First-principles data

formula; case; functional; theoretical energy band gap [eV]
MoB (molybdenum monoboride); slab cut parallel to the (100) plane, ~8 Å thick, outermost Mo replaced by W; DFT-r2SCAN; 0.00